DFT results

Q: What does PBEsol give for hexagonal HfCuNiAl (space group No. 186)?
A: The DOS near E_F (about ±0.2 eV) is 0.560 states/eV per atom, the G_H is 79.64 GPa, the VRH-averaged elastic modulus E is 204.5 GPa, the second-order elastic constant C11 is 271.3 GPa, the second-order elastic constant C12 is 111.9 GPa and the second-order elastic constant C13 is 93.02 GPa.